ordered Cd0.5Zn0.5Te (Pna21) was studied in r²SCAN+rVV10 (remark: doubtful: it includes the strain energy of another functional's geometry), where its enthalpy of formation equals -0.51 eV atom⁻¹.